RbPuSn2F8 (P2/m, monoclinic); r²SCAN+rVV10; magnetic moment 0.42 μB/atom
Sc6IrSn2 (P-62m, hexagonal); r²SCAN; magnetic moment 0.26 μB/atom
MnOF (Pm, monoclinic); r²SCAN+U; magnetic moment 0.89 μB/atom
C18H28CuN6O10 (P-1, triclinic); r²SCAN+rVV10; magnetic moment 0.02 μB/atom
Cr2IrAl2B2 (Cmmm, orthorhombic); r²SCAN; magnetic moment 0.12 μB/atom
Mn3Ni9Ga3Al (Pm-3m, cubic); r²SCAN; magnetic moment 0.95 μB/atom
La3MgIn2 (P4/mmm, tetragonal); r²SCAN; magnetic moment 0.06 μB/atom
Ba2Cu(PO4)2 (C2/m); r²SCAN+U; magnetic moment 0.00 μB/atom
TiMnPd14 (P4/mmm, tetragonal); r²SCAN; magnetic moment 0.35 μB/atom
Cr2Ir3B5 (Imm2, orthorhombic); r²SCAN; magnetic moment 0.00 μB/atom
alpha-cerium(III) sulfide (Pnma, orthorhombic); r²SCAN; magnetic moment 0.40 μB/atom
nickel diselenite (C2/c, monoclinic); r²SCAN+U; magnetic moment 0.00 μB/atom
TiMnCu4Al2 (P4/mmm, tetragonal); r²SCAN; magnetic moment 0.51 μB/atom
La4Co3RuSi4 (P-4m2, tetragonal); r²SCAN; magnetic moment 0.00 μB/atom
FrNiO2 (C2/m); r²SCAN+U; magnetic moment 0.00 μB/atom
V5Fe4Ru (P4/mmm); r²SCAN; magnetic moment 0.29 μB/atom